DFT results

compound  space group  case  functional  remark  electron affinity (EA) [eV]
PbFCl-type FNdS  -  (100) face, 9.7 Å film  DFT-PBEsol  -  4.8
HgBiAs  P3m1  (11-20) surface, 4.1 Å film  DFT (LDA)  -  4.4
GaAl2B2N5  Imm2  (010) surface, 21.4 Å film  r2SCAN+SOC  -  1.8
ordered CdSe₀.₆Te₀.₄  R3m  (010) face, 6.6 Å film  hybrid DFT (HSE06)  -  3.7
SrPo  Fm-3m  (001) surface, 10.1 Å film  v2-sregTM  -  2.6
ordered Hf₀.₆Zr₀.₄S₁.₆Te₀.₄  -  sheet  r2SCAN+SOC  -  5.0
WMoVSe6  -  neutral Se vacancy (next to 1 V and 2 W) in a sheet, 27-atom cell  DFT (r2SCAN)  doubtful  5.0
As₂Cs₄Zn  R3̄m  (112̄0) face, 9.2 Å film  DFT (r2SCAN)  -  1.8